Computed values

When one Co atom on substrate-free graphene with a hexagonal six-atom vacancy whose 6 undercoordinated edge atoms are exchanged for N (where it lands) is calculated with r2SCAN+rVV10 (remark: the spin state depends on the k-mesh), the site-projected moment of Co (Hirshfeld scheme) is 2.30 μB and the total spin moment M_tot is 2.99 μB.